DFT results

Formula  Space group  System  Method  Bulk modulus [GPa]  experimental value
In2AlBi3 intermetallic  P3m1, trigonal  -  MACE-MPA-0 (machine-learned potential)  34  -
MnPd2Ni intermetallic  Pmm2, orthorhombic  -  PET-OMat-S (machine-learned potential)  143  -
Sc2GaAlS5O  Cm, monoclinic  -  PBEsol  84  -
Zr2NTe  P4/mmm, tetragonal  -  SevenNet-0 (machine-learned potential)  143  -
MoN (molybdenum mononitride)  P6_3mc, hexagonal  -  SevenNet-l3i5 (machine-learned potential)  252  MoN (δ, hexagonal): bulk modulus 345 GPa
ScYAl2O6  Fm-3m  -  MACE-MPA-0 (machine-learned potential)  202  -
lutetium gallium aluminum oxide (Lu2GaAlO6)  R3, rhombohedral  -  PBEsol  162  -
zinc-blende gallium phosphide  -  -  PBEsol  85  bulk modulus 88.3 GPa
barium titanium niobium oxide (Ba2TiNbO6)  Fm-3m, cubic  -  SevenNet-l3i5 (machine-learned potential)  153  -
Y2Al5In  I4/mmm  -  MACE-MPA-0 (machine-learned potential)  68  -
rock-salt zinc telluride  -  -  PBE  55  ZnTe (F-43m): bulk modulus 50.9 GPa
hafnium niobium nitride (Hf5NbN6)  C2/m, monoclinic  -  PET-OMat-S (machine-learned potential)  260  -
diamond-structure silicon  -  under an applied pressure of 8 GPa  TPSS  125  Si (cubic diamond, Fd-3m) at ambient pressure: bulk modulus 98 GPa (298 K)
strontium zirconium tin oxide (Sr2ZrSnO6)  Fm-3m, cubic  -  MACE-MPA-0 (machine-learned potential)  148  -
Sn  Pm-3m  -  PBE  46  Sn (I41/amd): bulk modulus 58.2 GPa (cast)
W6GaAl intermetallic  Pm-3, cubic  -  PET-OMat-S (machine-learned potential)  252  -